DFT results

Calculations on gaseous ZrS⁻ (anion of: zirconium monosulfide) with ωB97M-V//ωB97X-D3(BJ) yield a ground-state spin multiplicity of 2.
Calculations on one NO molecule in amorphous Si4O5N2 (at one cell's lowest site, centred 2.94 Å from the nearest atom of the undisturbed glass, closest contact N to O 2.77 Å) with r2SCAN+rVV10 (remark: not checked against measurements; a learned potential made the glass; the search can miss sites where the gas takes an electron or reacts) yield a solution energy (from the free gas, negative if bound) of -0.38 eV and a zero-point correction to the solution energy of 0.03 eV.
With rev-vdW-DF2 on r2SCAN+rVV10 geometries, we obtain for an isolated Al atom on suspended defect-free single-layer 2H-MoS2, strained 6% biaxially in tension (remark: not checked against measurements) a barrier to pass through the sheet from where it lands of 1.75 eV.
With transition-state theory on optB88-vdW//r2SCAN+rVV10, we obtain for the reaction O-H* + Ru(tmm)(CO)3 → O-Ru(CO)3(tmm·H)* (Ru(tmm)(CO)3 = tricarbonyl(trimethylenemethane)ruthenium) at a full inhibitor layer of acetylacetone (enol) (bound by Hacac + OH* → C5H7O2* + H2O; 2.8 per nm²) on Cu2O(100) with 5.6 bridging OH per nm² (a model of copper's native oxide) (1.43 nm² cell, gas at 10 Pa) (remark: not checked against measurements; a higher saddle may lie on the way; from a constrained structure, not a true saddle; the product can fall back, so it assumes a further step that takes 1 s; the true top may be higher; with estimated vibrations) a log10 of the net rate per site in s⁻¹, ignoring competing reactions (150 °C) of -35.1, a log10 of the net rate per site in s⁻¹, ignoring competing reactions (250 °C) of -31.1 and a log10 of the net rate per site in s⁻¹, ignoring competing reactions (350 °C) of -28.3.
With PBEsol + Boltzmann transport with a constant mean free path, we obtain for hexagonal SrIn2 (space group No. 194) (r2SCAN lattice parameters and atomic positions) (remark: not checked against measurements) a transverse orbital magnetoresistance Δρ/ρ (averaged over three axes, with field times mean free path at 100 T nm) of 4.5 %, a transverse orbital magnetoresistance Δρ/ρ (averaged over three axes, with field times mean free path at 1000 T nm) of 120 %, a longitudinal orbital magnetoresistance Δρ/ρ (averaged over three axes, with field times mean free path at 100 T nm) of 1.2 % and a longitudinal orbital magnetoresistance Δρ/ρ (averaged over three axes, with field times mean free path at 1000 T nm) of 14 %.
Calculations on a N interstitial complexed with a N interstitial in 4H-SiC (4H polytype, charge +1, spin 1/2, about C1 symmetry, nucleus: Si with 4 C at 1.85 to 1.90 Å, 2.78 Å from the atom with the most spin) with HSE06 (remark: this charge is never the stable one) yield a net spin on the atom (in its Voronoi cell) of 0.066 electrons, a net s spin on the atom (in its PAW sphere) of 0.012 electrons, a net p spin on the atom (in its PAW sphere) of 0.041 electrons and a net d spin on the atom (in its PAW sphere) of 0.008 electrons.
With r2SCAN+rVV10, we obtain for layered hexagonal Al0.75Sc0.25N doped with 4.17 cat% Y, held flat (σ = 0, single SQS configuration, Al34Sc12Y2N48) a mean Bader charge of Al of 2.51 e, a mean Bader charge of Sc of 1.88 e, a mean Bader charge of Y of 1.96 e and a mean Bader charge of N of -2.33 e.
With r2SCAN ΔSCF on r2SCAN+rVV10 geometries, we obtain for a Hf atom (in C9H24HfN3; bonded to 3 N, and to Si of the surface) of the adsorbed product of the step Si-H* + Hf(NEtMe)4 → Si-Hf(NEtMe)3* + HNEtMe on fully H-covered Si(111) (one terminal H per top Si) (surface concentration Γ = 0.87 nm⁻²) (remark: not checked against measurements; the product may have lower forms; less sure for a transition metal in a compound) a core-level Hf 4f7/2 binding-energy shift (relative to Hf bonded to 4 N in gaseous Hf(NEtMe)4) of 0.16 eV, an initial-state part of the Hf 4f7/2 shift (relative to Hf bonded to 4 N in gaseous Hf(NEtMe)4) of 1.46 eV and a final-state (screening) part of the Hf 4f7/2 shift (relative to Hf bonded to 4 N in gaseous Hf(NEtMe)4) of -1.30 eV.
Calculations on the etch step (*O)2Si(CH3)2 + H2O(g) → (*O)Si(CH3)2(OH) + *OH (H2O breaking the Si-O back bond) on amorphous SiO2 functionalized with Si-CH3 at 4.1 groups per nm² (at the Si atom initially bonded to two O (1.64, 1.65 Å) and two C (1.84, 1.85 Å), 1.64 Å bond cleaved, 1.45 nm² surface cell) with transition-state theory on r2SCAN+rVV10 (remark: this method missed its lab check on barriers; a higher saddle may lie on the way; may include the release of crowding strain; one patch of a glass that a learned potential made; one site of one small amorphous model) yield a log10 of the rate of crossing the barrier in s⁻¹ (from the gas at 1 Torr, per free site, 25 °C) of -15.8, a log10 of the rate of crossing the barrier in s⁻¹ (from the gas at 1 Torr, per free site, 250 °C) of -8.1, a log10 of the rate of crossing the barrier in s⁻¹ (from the gas at 1 Torr, per free site, 600 °C) of -3.8, a log10 of the rate constant of crossing the barrier in s⁻¹ (from the adsorbed state, 25 °C) of -12.7, a log10 of the rate constant of crossing the barrier in s⁻¹ (from the adsorbed state, 250 °C) of -2.3 and a log10 of the rate constant of crossing the barrier in s⁻¹ (from the adsorbed state, 600 °C) of 3.2.
Calculations on an H on metal at interstitial H (charge -1) in amorphous In-Ga-Zn oxide (In:Ga:Zn = 10:1:1) with r2SCAN (remark: such values missed their lab check, which had only other elements; a learned potential made the glass; some sites include a lasting rearrangement of the glass; most sites probably have a lower form) yield a size of the quadrupole coupling C_Q of ²H (mean over 15 sites) of 0.052 MHz, a size of the quadrupole coupling C_Q of ²H (lowest of 15 sites) of 0.029 MHz, a size of the quadrupole coupling C_Q of ²H (highest of 15 sites) of 0.095 MHz and a scatter (1σ) of the size of the quadrupole coupling C_Q of ²H (over 15 sites) of 0.019 MHz.
With TASK on r2SCAN geometries, we obtain for R3m-phase InGaZnO4 doped on the Zn site at Nb/(Nb + Zn) = 11.1 at.% (1.4×10²¹ Nb atoms/cm³) (non-SOC calculation, crystal with distinct Ga and Zn layers, ordered array of charge-neutral dopants, undoped lattice constants from r2SCAN) (remark: the same calculation in HSE06 missed its lab check) a rise of the absorption edge (undoped host with as many electrons in rigid bands) of 1.265 eV, an optical effective mass (undoped host with as many electrons in rigid bands) of 0.476 m_e and a unscreened plasma energy (undoped host with as many electrons in rigid bands) of 1.99 eV.
With PBE0-D3(BJ)//ωB97X-D3(BJ), we obtain for the gas-phase dissociation InCl2(OPh) → InCl(OPh) + Cl (remark: not checked against measurements) a bond dissociation energy at 0 K of 3.56 eV.
Calculations on the reaction Me* → CH2* + H* (ligand's decomposition on a metal; following CH4 → Me* + H) on Mo(110) surface, no adsorbates or surface termination groups (A = 1.12 nm² per surface cell) with transition-state theory on rev-vdW-DF2//r2SCAN+rVV10 yield a log10 of the rate constant of crossing the barrier in s⁻¹ (100 °C) of 6.1, a log10 of the rate constant of crossing the barrier in s⁻¹ (200 °C) of 7.6, a log10 of the rate constant of crossing the barrier in s⁻¹ (300 °C) of 8.6 and a log10 of the rate constant of crossing the barrier in s⁻¹ (400 °C) of 9.3.
With rev-vdW-DF2//r2SCAN+rVV10, we obtain for the reaction N-H* + butanal → N-(butanal·H)* on AlN(0001), with NH2 on three in four of the top Al atoms and NH3 on the rest (1.00 nm² cell) (remark: not checked against measurements; the polar slab has an unscreened field) a reaction energy (from the separated reactants to the adsorbed products) of 0.11 eV.
With PBE0-D3(BJ), we obtain for the gas-phase reaction GaMe2Cl + HF → GaMeFCl + CH4 a magnitude of the transition state's imaginary frequency of 1051 cm-1, a F-H distance in the transition state (breaking bond) of 1.155 Å, a Ga-C distance in the transition state (breaking bond) of 2.129 Å, a C-H distance in the transition state (forming bond) of 1.427 Å and a Ga-F distance in the transition state (forming bond) of 2.010 Å.
With ωB97X-D3(BJ), we obtain for the gas-phase ligand exchange Hf(N(CH3)2)4 + BH3 → HfH(N(CH3)2)3 + BH2N(CH3)2 a Hf-N distance (reacting bond in the first reactant) of 2.05 Å, a Hf-N Mayer bond order (reacting bond in the first reactant) of 1.04, a Hirshfeld charge on the Hf in the first reactant of 0.70 e, a B-H distance (reacting bond in the second reactant) of 1.20 Å, a B-H Mayer bond order (reacting bond in the second reactant) of 0.98 and a Hirshfeld charge on the B in the second reactant of 0.18 e.
With PBE0-D3(BJ)//ωB97X-D3(BJ), we obtain for gas-phase MoHF4 fragmenting into MoF4 and atomic hydrogen (remark: not checked against measurements) a bond dissociation energy at 0 K of 1.66 eV.
With r2SCAN+rVV10, we obtain for a free-standing (100) film of 6 cation layers cut from antipolar orthorhombic (Pbca) ZrO2 (indexed on a 10.1 × 5.3 × 5.1 Å cell, with 1 H2O taken up on each face per 27 Å² cell) (remark: not checked against measurements) an energy relative to the bulk monoclinic (P21/c) phase and free H2O at 0 K of 289.4 meV per cation and an energy of the crystal that it was cut from relative to the bulk monoclinic (P21/c) phase of 21.0 meV per cation.
Calculations on silicon dangling bond with two Si neighbors and one O neighbor, near the interface between Si(001) and Al2O3 (0.6 Å into the Si from interface 1, the upper (001) face of Si against Al2O3, total charge 0, reaction: Si-H + H′2 → Si-H′ + HH′) with RPBE + transition-state theory with a kT/h prefactor (remark: one path at one site in one model; the same calculation in HSE06 missed its lab check) yield a log10 of the zero-point-corrected forward rate per second (at 125 °C) of -11.6, a log10 of the zero-point-corrected forward rate per second (at 400 °C) of -1.4, a log10 of the zero-point-corrected reverse rate per second (at 125 °C) of -11.6 and a log10 of the zero-point-corrected reverse rate per second (at 400 °C) of -1.4.
Calculations on an ordered monolayer of the amine C8H19N (R-NH2 → RNH2*, R = octyl) on HfO2(-111) (monoclinic, clean surface) with optB88-vdW on rev-vdW-DF2 geometries (remark: this kind of calculation missed its lab check) yield a packing density with the lowest energy per molecule (out of 2.29 and 4.58) of 2.29 molecules/nm².
With DD-PBE0, we obtain for interstitial H in amorphous In-Ga oxide (In:Ga = 1:1) (mean over sites) (remark: a learned potential made the glass; not checked against measurements; only 9 of 32 sites gave a value; in r2SCAN it would probably ionise first at some sites; a larger cell would probably lower r2SCAN's barrier at some sites) a lowest single-hop barrier (charge -1, from H on metal to a hydroxyl) of 1.19 eV.
With ωB97M-V//ωB97X-D3(BJ), we obtain for gaseous Au(OH) (name: hydroxogold) a ground-state spin multiplicity of 1.
Calculations on Si-doped polar orthorhombic HfO2 (Pca2₁) with Si on 6.25% of cation sites ((001) film, biaxial strain ε = -2%, one Hf30Si2O64 quasirandom cell, lowest-lying unconstrained +P to −P path found, 32 f.u.) with r2SCAN+rVV10 (remark: the saddle is unconfirmed) yield a volume per cation site (at the transition state) of 32.15 Å³ and a calculated band gap (at the transition state) of 4.94 eV.
With r2SCAN+rVV10, we obtain for the wurtzite polymorph of Al0.67Sc0.33N with P substituting for 8.33 of every 100 anions (single-domain, fully relaxed Al32Sc16P4N44 supercell, one special quasi-random structure) (remark: not checked against measurements) an elastic constant C11 of 290 GPa, an elastic constant C12 of 145 GPa, an elastic constant C13 of 114 GPa, an elastic constant C33 of 239 GPa and an elastic constant C44 of 89 GPa.
Calculations on a Cu interstitial complexed with a C-on-O substitution in corundum (Al2O3) (charge -1, C1 symmetry, local vibrational mode: the highest of 2) with r2SCAN (remark: its lab check passed, but had no case like this) yield an isotope shift of the harmonic wavenumber (¹³C in place of ¹²C at the defect's C) of -33.1 cm-1.
With a collision-limit estimate on PBE0-D3(BJ), we obtain for the gas-phase reaction Nb(NtBu)(NH2)3 → Nb(NtBu)(NH2)2 + NH2 (remark: not checked against measurements) a log10 of an upper bound on the high-pressure rate constant in s⁻¹ (200 °C) of -23.6, a log10 of an upper bound on the high-pressure rate constant in s⁻¹ (300 °C) of -16.2 and a log10 of an upper bound on the high-pressure rate constant in s⁻¹ (400 °C) of -11.1.
With HSE06-D3(BJ)//r2SCAN+rVV10, we obtain for the reaction AlCl2* + F* + HCl(g) → AlCl3* + HF(g) at a top Al atom (originally bonded to 5 F) on (11-20)-oriented α-AlF3 (surface area of 1.39 nm² per cell) (remark: not checked against measurements; a state may be metastable) a reaction energy of the ligand's uptake of 0.86 eV.
Calculations on a Zn atom (bonded to 5 O at 1.98 to 2.25 Å) in amorphous InGaZnO4 (cooled at 3 K/ps) (defect-free, quenched sample 7) with LAK on r2SCAN geometries (remark: such values missed their lab check; a learned potential made the glass) yield a quadrupole coupling C_Q of ⁶⁷Zn of 14.5 MHz.
With RPBE on rescaled PBEsol geometries, we obtain for the step along [010] on the (100) surface of Rh (space group Fm-3m) (unreconstructed, one layer high, from the vicinal (701) surface with terraces 13.2 Å wide) (remark: such dipoles came out smaller than the few measured ones) a step dipole moment per period (positive if it lowers the work function) of 0.223 D.
Calculations on the reaction cyclo[CH(SiH2)CHCHCHCH]* → cyclo[CH(SiH)CHCHCHCH]* + H* on Si-terminated CoSi2(111) with r2SCAN+rVV10//rev-vdW-DF2 (remark: the same calculation in rev-vdW-DF2 missed its lab check) yield an activation barrier from the adsorbed reactant of 0.31 eV.
With r2SCAN+rVV10, we obtain for a cluster of 6 Ag atoms on a MoS2 monolayer (best structure from the search, no reaction with the substrate) (remark: this method missed its lab check) a binding energy per atom against isolated adatoms (positive if bound) of 1.11 eV, an energy per atom relative to the bulk metal of 1.19 eV, a binding energy per atom against free atoms (positive if bound) of 1.98 eV, an energy to split into adsorbed clusters of 4 and 2 atoms of 2.22 eV and an energy to split into adsorbed clusters of 3 and 3 atoms of 2.35 eV.
Calculations on a freestanding 1.17 nm thick membrane with (110) surface orientation, made of cubic Ta (space group No. 229) (5 atomic planes, ordered array of 6.5 O adatoms per nm² on the upper surface, at 300 K, current flow in the [1-1-1] direction) with r2SCAN (remark: not checked against measurements) yield a ballistic conductance per width of 15.0 G₀/nm, a ballistic conductance per cross-sectional area of 0.996 ×10¹⁵ S/m², a ratio to the bulk's ballistic conductance per area of 0.584, a ratio to the bulk's conductivity (at the same constant relaxation time) of 0.334 and a ratio to the clean film's ballistic conductance (along the same crystal direction) of 0.810.